Calculated properties

At the GGA-PBEsol level, Au1 F6 Ru1 (R-3) shows an average volume per atom of 14.4 Å^3/atom.
At the HISS level, Ge1 Sn1 V6 (Pm-3) shows an average volume per atom of 13.8 Å^3/atom.